First-principles data

MS-B86bl run on Hf₃Rh₂Co [P4/mmm, no. 123], Ir_Rh center, 25% Ir finished: electronic density of states near the Fermi level (within about 0.4 eV) = 0.691 states/eV per atom, degree of spin polarisation around E_F = 8.30 %, total spin moment m_s of the cell = 3.227 μB, maximum local spin moment = 1.499 μB
GGA-PBEsol run on RbBeCl₃ [C2/m, no. 12], Ba_Rb center, 1 in 6 finished: substitution energy = 1.2 eV
rVV10 run on Y₅NiSe₄ [I4/m, no. 87], Br_Se center, 1 in 12 finished: electronic density of states near the Fermi level (within about 0.4 eV) = 0.606 states/eV per atom
r2SCAN+rVV10 run on PtSn₂V₂Se₁₀ [Cm, no. 8], freestanding sheet, 1 layer (remark: not the ground state) finished: enthalpy of formation = -0.5 eV per atom
r²SCAN run on tetragonal strontium titanium oxide, Si_O center (4-fold site), 1 in 24 finished: total spin moment m_s of the cell = 2 μB, maximum local spin moment = 0.645 μB
PET-OMat-S (machine-learned potential) run on In₄GaNAs₄ [I-4, no. 82] finished: enthalpy of formation = -0.2 eV per atom
N12 run on ε-indium sulphide, Cr_In center, 1 in 12 finished: substitution energy = 0.1 eV
optB88-vdW run on BaAgSbSe₃ (010) surface [P2₁/m, no. 11], 10.6 Å film finished: valence band maximum below the vacuum level = 4.5 eV
r²SCAN run on Ge₃Si₂C (11-20) surface [P3m1, no. 156], 3.7 Å film (remark: doubtful: it includes the strain energy of another functional's geometry) finished: surface formation energy = 0.8 J/m2
r2SCAN+rVV10 run on CoAuSn₆ [R-3, no. 148], Al_Co center, 1 in 4 finished: electronic density of states near the Fermi level (within about 0.4 eV) = 0.426 states/eV per atom
r²SCAN run on Mg₆PtAg₂ [P-3m1, no. 164] finished: enthalpy of formation = -0.3 eV per atom
HSE run on Zr4ZnO2 [P21/m], neutral Zr-on-Zn antisite, 28-atom cell finished: electronic density of states near the Fermi level (within about 0.4 eV) = 0.393 states/eV per atom
PET-OMat-S (machine-learned potential) run on Fe₃CoPtNi₃ [P4mm, no. 99], Pd_Ni center (next to 4 Fe, 4 Ni and 4 Pt), 1 in 12 finished: substitution energy = 0.3 eV
r2SCAN+D4 run on Cu2HgI4 [P-42m], Ga substituting for Hg, 1 in 4 finished: substitution energy = 0.3 eV
HSE run on Co2PdNi [I-4m2] (remark: doubtful: it includes the strain energy of another functional's geometry) finished: enthalpy of formation = -0.1 eV per atom
r2SCAN+D3(BJ) run on AgNCO [P2₁/m, no. 11], Hg_Ag center, 1 in 8 finished: substitution energy = 1.1 eV
rVV10 run on Nb₂W₂O₁₁ [R-3m, no. 166] finished: atomic volume = 16 Å³ per atom
DFT-LDA run on CoNi (11-20) surface [P-6m2, no. 187], 3.7 Å film finished: magnetization M = 1.2 Bohr magnetons per atom
r2SCAN+rVV10 run on Ge₂AlTaO₆ [R3, no. 146], freestanding sheet, 2 layers (remark: doubtful) finished: valence band maximum below the vacuum level = 5.7 eV
HSE run on ordered Cs₀.₂Rb₀.₈I (11-20) surface [R-3m, no. 166], 7.8 Å film finished: valence band maximum below the vacuum level = 5.7 eV
HSE run on tetragonal silver tantalate (101) surface, 9.6 Å film finished: computed smallest valence-to-conduction band gap at the same k-point = 3.618 eV
GGA-PBEsol run on SrCrNiP₂ [I-4m2, no. 119], Co_Cr center, 1 in 5 finished: substitution energy = -0.4 eV
GGA-PBEsol run on ordered HgS₀.₂₅Se₀.₇₅ [P3m1, no. 156], As_S center, 1 in 4 finished: substitution energy = 1.1 eV
HSE run on Ti3Ru3Ni2Al2 [Amm2], (010) surface, 4.1 Å film (remark: doubtful: it includes the strain energy of another functional's geometry) finished: surface formation energy = 2.3 J/m2